Simulation summary

Task: estimate the the study of a defect (r2SCAN, against HSE06's band edges) result for V_O in orthorhombic La₂TiO₅.
Answer: mid-gap formation energy of an O vacancy at the oxygen-poor limit -2.45 eV

Task: estimate the the study of a defect (r2SCAN, against HSE06's band edges) result for V_O in ThHfO₄ in I4₁/a, #88.
Answer: mid-gap formation energy of an O vacancy at the oxygen-poor limit -0.63 eV

Task: estimate the the study of a defect (r2SCAN, against HSE06's band edges) result for V_O in yttrium zirconate pyrochlore.
Answer: mid-gap formation energy of an O vacancy at the oxygen-poor limit -2.93 eV

Task: estimate the the study of a defect (r2SCAN, against HSE06's band edges) result for V_O in Ac₂TiO₅ in Pna2₁, #33.
Answer: mid-gap formation energy of an O vacancy at the oxygen-poor limit -2.90 eV

Task: estimate the the study of a defect (r2SCAN, against HSE06's band edges) result for V_O in ordered inverse spinel magnesium orthotitanate.
Answer: mid-gap formation energy of an O vacancy at the oxygen-poor limit -0.49 eV